Q: What does r²SCAN give for KNaMn4P4 (P4/mmm)?
A: The volume is 19.0 Å³ per atom.

Task: estimate the r²SCAN result for CsLiNb2O6 (P-3).
Answer: volume 17.0 Å³ per atom

Q: What does r²SCAN give for Mg2Ag (I4/mmm)?
A: The volume is 19.3 Å³ per atom.

Task: estimate the GGA-PBE result for Lu2Ag2In (P4/mbm).
Answer: volume 23.1 Å³ per atom

Task: estimate the HSEsol result for PtSi2P2 (P21/c).
Answer: volume 16.2 Å³ per atom

Q: What does r²SCAN+rVV10 give for Sr2Ag2C12Se3 (P3)?
A: The volume is 15.1 Å³ per atom.

Task: estimate the GGA-PBE result for NaZnP (P63/mmc).
Answer: volume 20.6 Å³ per atom

Q: What does r²SCAN+rVV10 give for K2SiAs2 (Ibam)?
A: The volume is 29.0 Å³ per atom.

Task: estimate the r²SCAN+rVV10 result for ZnSc2S4 thiospinel.
Answer: volume 20.4 Å³ per atom

Task: estimate the r²SCAN+rVV10 result for CdInCl3 (Pm-3m).
Answer: volume 27.3 Å³ per atom

Q: What does r²SCAN+D4 give for CuIrTe2 (P-3m1)?
A: The volume is 20.3 Å³ per atom.

Task: estimate the r²SCAN result for VMnRu2 (Fm-3m).
Answer: volume 13.4 Å³ per atom

Q: What does GGA-PBE give for NiMn2O5 (P-1)?
A: The volume is 9.9 Å³ per atom.

Task: estimate the r²SCAN+U result for NaLaCrRuO6 (P21).
Answer: volume 11.4 Å³ per atom

Task: estimate the r²SCAN result for CaPm2O4 (Pbam).
Answer: volume 14.8 Å³ per atom

Task: estimate the r²SCAN result for HoAl2 (Fd-3m).
Answer: volume 19.8 Å³ per atom